Formula  Symmetry  Theory  Result
Y2MgCu2 intermetallic  P4/mbm  DFT-r2SCAN  average Bader volume of Y 17.6 Å³; average Bader volume of Mg 13.7 Å³; average Bader volume of Cu 29.5 Å³
Ti5AlSn3  P63/mcm  DFT-r2SCAN  average Bader volume of Ti 12.6 Å³; average Bader volume of Al 18.4 Å³; average Bader volume of Sn 27.3 Å³
PdRh2Se4  C2/m  DFT-r2SCAN  average Bader volume of Pd 16.4 Å³; average Bader volume of Rh 15.4 Å³; average Bader volume of Se 21.9 Å³
La2Y3Pd2 intermetallic  C2/m  DFT-r2SCAN  average Bader volume of La 31.7 Å³; average Bader volume of Y 22.8 Å³; average Bader volume of Pd 34.2 Å³
Ba3Zn3Al  C2/m  DFT-r2SCAN  average Bader volume of Ba 33.6 Å³; average Bader volume of Zn 33.3 Å³; average Bader volume of Al 24.6 Å³
PbGaBrCl4  C2/m  r²SCAN+rVV10  average Bader volume of Pb 25.2 Å³; average Bader volume of Ga 11.0 Å³; average Bader volume of Br 40.5 Å³; average Bader volume of Cl 34.1 Å³
BaBiSb (barium bismuth antimonide)  Cmcm  r²SCAN+rVV10  average Bader volume of Ba 28.3 Å³; average Bader volume of Bi 40.4 Å³; average Bader volume of Sb 38.9 Å³
La8RhAg2  C2/m  DFT-r2SCAN  average Bader volume of La 29.6 Å³; average Bader volume of Rh 33.8 Å³; average Bader volume of Ag 34.5 Å³
FeNiRh4Ga2 intermetallic  P4/mmm  DFT-r2SCAN  average Bader volume of Fe 9.8 Å³; average Bader volume of Ni 10.5 Å³; average Bader volume of Rh 15.9 Å³; average Bader volume of Ga 10.8 Å³
V2Se3 (vanadium selenide)  C2/m  r²SCAN+rVV10  average Bader volume of V 10.5 Å³; average Bader volume of Se 26.7 Å³
NbCu intermetallic  Cmcm  DFT-r2SCAN  average Bader volume of Nb 15.8 Å³; average Bader volume of Cu 13.8 Å³
CoNb3Te8 (cobalt niobium telluride)  P-6m2  r²SCAN+rVV10  average Bader volume of Co 12.8 Å³; average Bader volume of Nb 15.9 Å³; average Bader volume of Te 32.0 Å³
K6I3Br2Cl  C2/m  r²SCAN+rVV10  average Bader volume of K 22.4 Å³; average Bader volume of I 59.9 Å³; average Bader volume of Br 48.9 Å³; average Bader volume of Cl 42.6 Å³
RbKAsCl6  P312  r²SCAN+rVV10  average Bader volume of Rb 29.3 Å³; average Bader volume of K 21.2 Å³; average Bader volume of As 11.8 Å³; average Bader volume of Cl 34.1 Å³
Y4SnTe2S  Imma  r²SCAN+rVV10  average Bader volume of Y 16.9 Å³; average Bader volume of Sn 40.0 Å³; average Bader volume of Te 40.4 Å³; average Bader volume of S 30.1 Å³
Sc2Au6Zn intermetallic  P42/mnm  DFT-r2SCAN  average Bader volume of Sc 10.2 Å³; average Bader volume of Au 21.0 Å³; average Bader volume of Zn 12.2 Å³
PtAu2 intermetallic  I4/mmm  DFT-r2SCAN  average Bader volume of Pt 16.7 Å³; average Bader volume of Au 16.7 Å³
MnPtTeO6  P-31c  r²SCAN+U  average Bader volume of Mn 10.3 Å³; average Bader volume of Pt 12.5 Å³; average Bader volume of Te 8.8 Å³; average Bader volume of O 12.5 Å³
La2ZrCo9 intermetallic  R-3m  DFT-r2SCAN  average Bader volume of La 19.4 Å³; average Bader volume of Zr 14.4 Å³; average Bader volume of Co 13.9 Å³
Tl2PbNp3O12 (thallium lead neptunium oxide)  C2/m  r²SCAN+U  average Bader volume of Tl 31.1 Å³; average Bader volume of Pb 20.6 Å³; average Bader volume of Np 13.7 Å³; average Bader volume of O 15.4 Å³
HoAuSn intermetallic  F-43m  DFT-r2SCAN  average Bader volume of Ho 17.1 Å³; average Bader volume of Au 28.3 Å³; average Bader volume of Sn 28.4 Å³
La5Au2Sb (lanthanum gold antimonide)  I4/mcm  DFT-r2SCAN  average Bader volume of La 27.1 Å³; average Bader volume of Au 34.4 Å³; average Bader volume of Sb 43.2 Å³
Ca3Ni3Si2  Pnma  DFT-r2SCAN  average Bader volume of Ca 21.8 Å³; average Bader volume of Ni 16.9 Å³; average Bader volume of Si 23.4 Å³
YHf2P3  Immm  DFT-r2SCAN  average Bader volume of Y 14.0 Å³; average Bader volume of Hf 13.7 Å³; average Bader volume of P 24.7 Å³
rock-salt germanium(II) telluride  -  r²SCAN+rVV10  average Bader volume of Ge 20.1 Å³; average Bader volume of Te 32.4 Å³
ScZr2TiN4  P2/m  DFT-r2SCAN  average Bader volume of Sc 8.6 Å³; average Bader volume of Zr 11.1 Å³; average Bader volume of Ti 8.5 Å³; average Bader volume of N 12.7 Å³
La2NiPdP2  P-6m2  DFT-r2SCAN  average Bader volume of La 20.9 Å³; average Bader volume of Ni 16.0 Å³; average Bader volume of Pd 20.0 Å³; average Bader volume of P 21.8 Å³
Cs2SiTe2Se  C2/m  r²SCAN+rVV10  average Bader volume of Cs 41.3 Å³; average Bader volume of Si 13.3 Å³; average Bader volume of Te 56.2 Å³; average Bader volume of Se 40.8 Å³
Sc2ZrGa intermetallic  P4/mmm  DFT-r2SCAN  average Bader volume of Sc 13.5 Å³; average Bader volume of Zr 31.1 Å³; average Bader volume of Ga 27.2 Å³
Li2MgPdO4 (lithium magnesium palladium oxide)  P2/m  DFT-r2SCAN  average Bader volume of Li 3.0 Å³; average Bader volume of Mg 4.3 Å³; average Bader volume of Pd 10.8 Å³; average Bader volume of O 13.0 Å³
CsAuPSeS2  C2/m  r²SCAN+rVV10  average Bader volume of Cs 35.6 Å³; average Bader volume of Au 29.4 Å³; average Bader volume of P 12.7 Å³; average Bader volume of Se 36.4 Å³; average Bader volume of S 26.5 Å³
Sc4SbTe2Se  P2/m  DFT-r2SCAN  average Bader volume of Sc 12.3 Å³; average Bader volume of Sb 37.3 Å³; average Bader volume of Te 38.2 Å³; average Bader volume of Se 30.9 Å³